Computed values

A (001) slab of eta-AuSn4 (space group Ccce) (13.0 Å film) was studied in optB88-vdW (remark: doubtful: it includes the strain energy of another functional's geometry), where its γ_surf equals 0.54 J m-2.
A substitutional Cu impurity at the Zn site (8-fold site) in intermetallic BaMg6Zn4 (space group P-6m2) (1 in 12) was studied in HSE06, where its density of states within about 0.4 eV of the Fermi energy equals 0.364 states/eV per atom.
A (001) slab of intermetallic Ru3Rh2CoAl6 (space group Immm) (18.8 Å film) was studied in LDA, where its work function Φ equals 4.99 eV.
A neutral Rh vacancy (site 1 of 2) in La5Rh2Au (space group Fmmm) (32-atom cell) was studied in r2SCAN+D3(BJ), where its density of states within about 0.4 eV of the Fermi energy equals 1.094 states/eV per atom.
ordered Zn4Al0.5Ga0.5 (space group C2/m) was studied in PBEsol, where its density ρ equals 7.009 g/cm³, its mean NN distance equals 2.672 Å, its a-axis lattice constant equals 23.07 Å, its unit-cell parameter b equals 2.765 Å, its c-axis lattice parameter equals 4.607 Å and its interaxial angle β in the conventional cell equals 92.24 deg.
CsClF2 (space group R-3m) was studied in vdW-DF, where its computed largest energy gap near the Fermi level equals 3.563 eV and its computed occupied-unoccupied gap equals 3.563 eV.
Within LDA, Y2IrNi (space group P21/m) is found to have a computed band gap of 0.00 eV.
Within HSE06, S substituting for N (4-fold site) in K2BC3N3 (space group Fdd2) (1 in 12) is found to have an a-axis lattice constant of 10.98 Å, a unit-cell parameter b of 13.59 Å, a c-axis lattice parameter of 9.146 Å, a mean distance between the dopant and the closest atom of 1.618 Å and a relative change in volume per atom of 3.556 %.
In substituting for Al in Y3AlN (space group Pm-3m) (1 in 8) was studied in OFR2 (remark: doubtful: it includes the strain energy of another functional's geometry), where its substitutional energy equals -0.54 eV.
Within PBEsol, intermetallic FePt3Ni3 (space group R3m) is found to have a formation enthalpy of -0.01 eV per atom.
intermetallic SrMgPd2 (space group R-3m) was studied in PBEsol, where its V/N equals 22.6 Å^3/atom.
Within PBEsol+D3(BJ), a (110) slab of strontium calcium gold nitride (SrCaAuN) (space group Cmcm) (10.8 Å film) is found to have an electron affinity of 1.52 eV.